Simulation summary

Ca4In2N in I41/amd, #141; r2SCAN; absorption of a small sphere in water (400 to 700 nm) 17 μm²/μm³; absorption of a small sphere in water (700 to 1350 nm) 4.7 μm²/μm³
Y2Rh5SiB2 in P4/mbm, #127; r2SCAN; electrons per atom (filled shells, Y 4d) 2.1; band centre from the Fermi level (filled shells, Y 4d) -3.51 eV; electrons per atom (filled shells, Rh 4d) 8.3; band centre from the Fermi level (filled shells, Rh 4d) -3.21 eV; electrons per atom (filled shells, Si 3p) 2.8; band centre from the Fermi level (filled shells, Si 3p) -3.99 eV
Co2SbBr8 in C2/m, #12; r2SCAN+U+rVV10 shifted to the HSE06 gap; refractive index at long wavelengths 2.92; electronic permittivity 8.52; refractive index at 589 nm 2.00; birefringence at long wavelengths 0.949; birefringence at 589 nm 0.648; onset of direct absorption at 1 per μm 0.64 eV
Li2MnBr5 in Cm; r2SCAN+U+rVV10; distance to the next valence band of its spin 0.01 eV
MgB2O(OH)6 in P42/n, #86; r2SCAN; gap slope with pressure 100 meV/GPa; computed gap slope with log volume -5.65 eV; computed least direct gap slope with log volume -5.92 eV; hydrostatic bulk modulus 56.3 GPa
Cs3Nb5O14 in P31m, #157; HSE06; computed band gap 5.19 eV
La2Fe2Ga in Immm, #71; r2SCAN; nearest neighbours (Fe–Fe) 2.58 Å; nearest neighbours (Fe–Ga) 2.58 Å; nearest neighbours (La–Fe) 3.11 Å
Ca4CuAg in C2/c, #15; r2SCAN; interband ε2 (3 eV) 2.4; interband ε2 (5 eV) 2.3
InSnBr2F in P21/m, #11; r2SCAN+rVV10; nearest neighbours (Sn–F) 2.06 Å; nearest neighbours (In–F) 2.71 Å; nearest neighbours (Sn–Br) 2.90 Å
CaY2ScCo in P4/mmm, #123; r2SCAN; states at the Fermi level per eV per atom of its element (Ca 3d) 0.64; states at the Fermi level per eV per atom of its element (Y 4d) 0.99; states at the Fermi level per eV per atom of its element (Sc 3d) 1.15; states at the Fermi level per eV per atom of its element (Co 3d) 0.35
Mn5Ti(PO4)6 in P1; HSE06; computed band gap 1.92 eV
LiBa4CuO4(CO3)2 in I-42m, #121; r2SCAN shifted to the HSE06 gap; onset of direct absorption at 1 per μm 3.56 eV; computed onset above band gap 0.87 eV; onset of direct absorption at 10 per μm 3.60 eV; direct absorption at 589 nm 0.00 per μm; efficiency of an ideal solar cell 0.5 μm thick by direct absorption 0.8 %
Hf2Pd2Cu2InGa in P-4m2, #115; r2SCAN; wavelength (dip in reflectance) 420 nm; reflectance (dip in reflectance) 35 %
Fe3IrP2 in Pmc21, #26; r2SCAN; states at the Fermi level per eV per atom of its element (Fe 3d) 0.29; states at the Fermi level per eV per atom of its element (Ir 5d) 0.23; states at the Fermi level per eV per atom of its element (P 3p) 0.035
Li2PbThTe4 in P2/m, #10; r2SCAN+rVV10 shifted to the HSE06 gap; computed onset above band gap 0.93 eV; onset of direct absorption at 10 per μm 2.57 eV; direct absorption at 589 nm 0.78 per μm; efficiency of an ideal solar cell 0.5 μm thick by direct absorption 12.1 %
CaMn5Cl12 in C2/m; r2SCAN+U+rVV10; mean electron effective mass 2.00 electron masses
C4H6CaN6O8P2 in P21/c, #14; r2SCAN+rVV10; volume 11.2 Å³ per atom
SrCo(SeO4)2 in R-3, #148; r2SCAN+U; bulk modulus 60 GPa
C3H5N3O2 in Pna21; r2SCAN+rVV10; mean Bader charge (C) 1.44 e; mean Bader charge (H) 0.28 e; mean Bader charge (O) -1.27 e; mean Bader charge (N) -1.05 e
FrAuSn2 in Cmcm, #63; r2SCAN; electrons per atom (filled shells, Au 5d) 9.6; band centre from the Fermi level (filled shells, Au 5d) -5.02 eV; electrons per atom (filled shells, Sn 5s) 1.7; band centre from the Fermi level (filled shells, Sn 5s) -6.91 eV; electrons per atom (filled shells, Sn 5p) 2.8; band centre from the Fermi level (filled shells, Sn 5p) -2.67 eV
Zr2IrPt in Pmc21; r2SCAN; formation energy -1.08 eV per atom
CdSiN2 in I-42d, #122; r2SCAN + SOC; valence spin splitting 8 meV; conduction spin splitting 0.00 meV
Sr2Pd3PtIn4 in P-4m2, #115; r2SCAN; states at the Fermi level 0.47 per eV per atom
Ce3WN6 in Cmc21, #36; r2SCAN; nearest neighbours (W–N) 1.84 Å; nearest neighbours (Ce–N) 2.22 Å
La2Ir2Sn in C2/c, #15; r2SCAN; mean interband ε2 from 800 to 2500 nm 32
GeAs in R-3m, #166; r2SCAN+rVV10; field gradient Vzz (Ge) -1.87 ×10²¹ V/m²; field gradient's asymmetry (Ge) 0.00; quadrupole coupling size (Ge) 8.87 MHz; highest NQR line (Ge) 1.48 MHz; field gradient Vzz (As) -10.2 ×10²¹ V/m²; field gradient's asymmetry (As) 0.00
BiAm3Sn4O14 in R-3m, #166; r2SCAN; magnetisation 0.71 T
K2HgPaI6 in R3, #146; r2SCAN+rVV10; distance to the next valence band of its spin 1.03 eV; distance to the valence top of the other spin 1.01 eV
Y2Rh5AgGe2 in P4/mbm, #127; r2SCAN; resistivity times mean free path along worst axis 27.8 ×10⁻¹⁶ Ω m²
Zn2TeSe in Cm, #8; GW (G0W0 from r2SCAN); computed band gap 2.36 eV [lab value: ZnSe0.5Te0.5 (alloy, F-43m): band gap = 2.3 eV]
Y3Ni4In2 in C2/m, #12; r2SCAN; formation energy -0.43 eV per atom
Sr4BiTe2Br in I4/mmm, #139; r2SCAN shifted to the HSE06 gap + SOC; computed onset above band gap 0.20 eV; onset of direct absorption at 10 per μm 2.32 eV; direct absorption at 589 nm 7.4 per μm; efficiency of an ideal solar cell 0.5 μm thick by direct absorption 28.1 %